According to TASK, TaInMg2O6 in R3 has a calculated direct–fundamental bandgap difference (TASK) of 0.09 eV.
According to TASK, In2Sr2S5 in P-3m1 has a calculated direct–fundamental bandgap difference (TASK) of 0.00 eV.
At the TASK level, LiGa2AsSe2 in I-4m2 shows a calculated direct–fundamental bandgap difference (TASK) of 0.00 eV.
According to TASK, Ag2B2SeS3 in C2 has a calculated direct–fundamental bandgap difference (TASK) of 0.20 eV.
At the TASK level, HgCuSI in Pna21 shows a calculated direct–fundamental bandgap difference (TASK) of 0.00 eV.
At the TASK level, AgYBaTe3 in Cmcm shows a calculated direct–fundamental bandgap difference (TASK) of 0.31 eV.
At the TASK level, Cd3PI3 in Pm shows a calculated direct–fundamental bandgap difference (TASK) of 0.00 eV.
According to TASK, Cd3Te2S in P3m1 has a calculated direct–fundamental bandgap difference (TASK) of 0.00 eV.
At the TASK level, rhombohedral HoOF (remark: 4f levels left out) shows a calculated direct–fundamental bandgap difference (TASK) of 0.00 eV.
At the TASK level, ZrSeS2 in P21/m shows a calculated direct–fundamental bandgap difference (TASK) of 0.06 eV.
At the TASK level, Au2S in Pn-3m shows a calculated direct–fundamental bandgap difference (TASK) of 0.00 eV.
At the TASK level, Cs2Ag2HfS4 in P42/mcm shows a calculated direct–fundamental bandgap difference (TASK) of 0.31 eV.
At the TASK level, RbCu3O2 in P-3m1 shows a calculated direct–fundamental bandgap difference (TASK) of 0.06 eV.
According to TASK, Ta2Ba2O7 in Cmcm has a calculated direct–fundamental bandgap difference (TASK) of 0.00 eV.
At the TASK level, AlZnON in Pca21 shows a calculated direct–fundamental bandgap difference (TASK) of 0.00 eV.
At the TASK level, BaBS3 in P21/c shows a calculated direct–fundamental bandgap difference (TASK) of 0.06 eV.
At the TASK level, wurtz-stannite CdLi2GeO4 shows a calculated direct–fundamental bandgap difference (TASK) of 0.16 eV.
According to TASK, PaRb2F7 in C2/c has a calculated direct–fundamental bandgap difference (TASK) of 0.00 eV.
According to TASK, CdMg2Te3 in Cc has a calculated direct–fundamental bandgap difference (TASK) of 0.00 eV.
At the TASK level, V5Rb3O14 in P31m shows a calculated direct–fundamental bandgap difference (TASK) of 0.06 eV.
At the TASK level, monoclinic Ga2O3 shows a calculated direct–fundamental bandgap difference (TASK) of 0.04 eV.
At the TASK level, Cu2MgIn2S5 in C2221 shows a calculated direct–fundamental bandgap difference (TASK) of 0.00 eV.
According to TASK, c-BAs has a calculated direct–fundamental bandgap difference (TASK) of 1.90 eV.
At the TASK level, FeSi-type RuSi shows a calculated direct–fundamental bandgap difference (TASK) of 0.11 eV.